Computed values

- Pd6NiAg in P4/mmm, tetragonal, v_Ag^0, calculated in a cell of 32 atoms: HSE DOS near EF (about ±0.4 eV) 0.461 states/eV per atom, DOS spin polarization near EF -53.18 %, total spin magnetic moment of the cell 13.43 Bohr magnetons, maximum site-projected spin moment 1.495 Bohr magnetons
- BaHf2O5 in C2/m, monoclinic, P_O (site 5 of 8), site fraction 1/30: SevenNet-0 (machine-learned potential) energy of substitution 6.28 eV
- Zr5RuSb3 in P63/mcm, Pb substituting for Sb, 1 in 12: HSE energy of substitution 0.62 eV
- Bi3Se3O in P63/m, (0001) surface, 12.1 Å film: GAM DOS near EF (about ±0.2 eV) 0.392 states/eV per atom
- aluminum(III) oxide in Pbcn, orthorhombic, Au_Al, site fraction 1/16: r²SCAN energy of substitution 10.33 eV
- Ba2SnGe in Amm2, orthorhombic: r²SCAN heat of formation -0.77 eV per atom
- Y2C2Se in P-1, O substituting for C (site 2 of 2), 1 in 12: MACE-MPA-0 (machine-learned potential) energy of substitution -2.64 eV
- RuAgAuO5 in Imm2, orthorhombic: MACE-MPA-0+D3(BJ) (machine-learned potential) mean atomic volume 14.7 Å³ per atom
- Al5PAsSb3 in R3m, rhombohedral: r²SCAN heat of formation -0.37 eV per atom
- τ-manganese aluminum in P4/mmm, tetragonal: PBEsol+DMFT largest long-lived d-shell local moment in the paramagnetic state 2.502 Bohr magnetons, maximum instantaneous local moment of a d shell 2.924 Bohr magnetons
- Rb2TaCl6 in Fm-3m: PET-MAD-S 1.6 (machine-learned potential) heat of formation -1.91 eV per atom; vs expt.: Rb2TaCl6 (phase not stated): formation enthalpy -1669 kJ/mol (single crystal, 298 K)
- HfZr2CN2 in I4/mmm, tetragonal, P_C, site fraction 1/5: r²SCAN cell length a 3.284 angstrom, c-axis length 13.98 angstrom, average distance from the dopant site to its 6 nearest neighbors 2.450 angstrom, volumetric strain based on volume per atom 2.806 %
- Ba3Mg2As4 in C2/m, (010) surface, 9.1 Å film: r²SCAN surface energy γ 0.78 J/m²
- In5Ga3P4As4 in R3m, neutral P vacancy (site 1 of 4), 48-atom cell, from the pure elements: LDA (remark: doubtful: it includes the strain energy of another functional's geometry) E_form 2.72 eV
- alpha-stannous sulfide in Pnma, orthorhombic, Ca_Sn, site fraction 1/16: r²SCAN calculated largest energy gap near the Fermi level 1.195 eV, calculated highest occupied to lowest unoccupied eigenvalue gap 1.195 eV; vs expt.: undoped SnS (Pnma): band gap 1.1 eV
- In2GaAl4P7 in Cm, monoclinic: HSE calculated largest energy gap near the Fermi level 2.143 eV, calculated highest occupied to lowest unoccupied eigenvalue gap 2.143 eV
- NbPtSi in Pnma, orthorhombic, (010) face, 9.5 Å slab: r²SCAN E_vac − EF 4.63 eV
- Na9Ta2VTe12 in P3m1: HSE density ρ 4.651 g/cc, average nearest-neighbor distance ⟨dNN⟩ 2.829 angstrom, cell length a 11.35 angstrom, c-axis length 6.878 angstrom, average distance d_avg from V to the 4 nearest atoms 2.498 angstrom, average distance d_avg from Ta to the 4 nearest atoms 2.616 angstrom
- RaCd2P2 in I4/mmm, tetragonal: GGA-PBEsol K0 52 GPa
- Pt2Pd10AsP in I4/mmm: OFR2 DOS near EF (about ±0.4 eV) 0.775 states/eV per atom
- Ru3Rh2Co5 in P3m1, trigonal: LDA (remark: doubtful) DOS near EF (about ±0.4 eV) 1.236 states/eV per atom, DOS spin polarization near EF -4.07 %, maximum site-projected spin moment 1.589 Bohr magnetons
- LiMnBO3 in P-6: WC (remark: not the ground state) maximum site-projected spin moment 4.491 Bohr magnetons
- La4N2Se3 in C2/c, monoclinic, Cl_Se (14-fold site), site fraction 1/12: r²SCAN calculated largest energy gap near the Fermi level 1.969 eV, calculated highest occupied to lowest unoccupied eigenvalue gap 0.000 eV
- Hf2Zr2GaSi in C2, monoclinic: r²SCAN mean atomic volume 19.5 Å³ per atom